Calculated properties

formula; space group; system; method; remark; surface energy γ [J m⁻²]
ReTi₆N₄; I4/mmm, #139; (001) surface; DFT (PBEsol); -; 1.4
BiCa₃Te₂; P3̄m1, #164; (123̄2) surface; r2SCAN+rVV10; -; 0.6
Ga₃N₂O₂F₁₁; C2/c, #15; (100) surface; r2SCAN+rVV10; -; 0.1
Au2InAlTe4; I-4; (100) surface; DFT (r2SCAN); -; 0.4
ClF₈P; C2/c, #15; (110) surface; r2SCAN+rVV10; -; 0.1
Ni₂CdO₄; R3̄m, #166; (022̄1) surface; DFT (r2SCAN); -; 1.0
TiMo2; P-3m1; (0001) surface; DFT (r2SCAN); -; 2.7
Zr2C; P42/mnm; (310) surface; DFT (r2SCAN); -; 2.0
Li2InAl; Pmma; (101) surface; DFT (r2SCAN); -; 0.6
ScV₂MoC₃H; C2/m, #12; (102̄) surface; DFT (r2SCAN); -; 1.7
Ni₄TiHf₃Ge₄; Pm, #6; (112) surface, no spin; DFT (r2SCAN); -; 2.0
Sn₄SiTe₅; P1, #1; (12̄0) surface; r2SCAN+rVV10; -; 0.3
HfMnCo4Al2; P4/mmm; (111) surface; DFT (r2SCAN); -; 2.4
Re₄W₃Al₄NaO₂₇; Pc, #7; (100) surface; DFT (r2SCAN); -; 1.0
AlBeMgAgTe₄; I4̄, #82; (101) surface; DFT (r2SCAN); -; 0.4
tetragonal Y₂Ge₂O₇; -; (201) surface; r2SCAN+rVV10; perhaps lowered by a distortion; 1.6